Computed values

crystal	symmetry	case	functional	remark	result
SiC	-	substitutional P impurity at the Si site in a sheet, with 4.17% phosphorus	HISS	-	VBM depth below vacuum 3.43 eV
V3Co2Ga2	R-3m	Mo substituting for V (next to 4 Co, 6 Ga and 4 V), 1 in 12	DFT-r2SCAN	doubtful	substitution energy 0.43 eV
MnBiO4 (manganese bismuth oxide)	-	film with its surfaces parallel to the (110) planes, with a thickness of about 8 Å, orientation given in the ordered crystal's own axes	HSE03	doubtful	work function 6.65 eV
GeBi2Se4	No. 166	2D sheet, 1 monolayer	rVV10	-	enthalpy of formation -0.29 eV atom⁻¹
YNiZnSi2 (yttrium nickel zinc silicide)	No. 119	-	PBEsol+DMFT	-	maximum PM-phase persistent d-shell moment 0.026 μB; maximum equal-time d-shell moment 0.955 μB; quasiparticle mass enhancement 1.080
LuSeO3F	No. 11	(010) surface plane, 10.3-Å-thick slab	r2SCAN+D4	-	electron affinity 2.69 eV
HfZr2SiC4	No. 156	(11-20) surface plane, 3.4-Å-thick slab	vdW-DF2	-	electron affinity 3.43 eV
LaPdGeN	No. 129	(100) surface plane, 5.9-Å-thick slab	r2SCAN+SOC	-	theoretical band gap 0.00 eV
Ca2ZnSi2O7	No. 113	-	DFT-HSE06	-	theoretical max. energy gap near EF 5.890 eV; theoretical ε(lowest unoccupied) − ε(highest occupied) 5.890 eV
intermetallic Fe5Co4Pd	No. 83	-	MACE-MPA-0 (machine-learned potential)	-	enthalpy of formation -0.02 eV atom⁻¹
KMnVF6 (potassium manganese vanadium fluoride)	No. 149	-	SevenNet-0 (machine-learned potential)	without LO-TO splitting	maximum zone-center phonon frequency (no LO-TO splitting) 474 1/cm
Zr3Ti2N5	I4/mmm	(110) surface, 8.9 Å film	DFT-r2SCAN	-	work function 2.06 eV
CoIrAl2O8 (cobalt iridium aluminum oxide)	No. 71	-	MACE-MPA-0 (machine-learned potential)	-	volume 9.8 Å³ per atom
intermetallic W4Ni3	No. 8	-	DFT-r2SCAN	-	separation of the closest pair of atoms 2.559 Å
intermetallic Pt9Ag5Au	No. 8	-	DFT-PBEsol	-	enthalpy of formation -0.01 eV atom⁻¹
intermetallic Hf4ZrCu	No. 123	substitutional Ti impurity at the Zr site, site fraction 1/4	DFT-r2SCAN	-	near-Fermi-level density of states (DOS, window half-width ≈ 0.4 eV) 1.006 states/eV per atom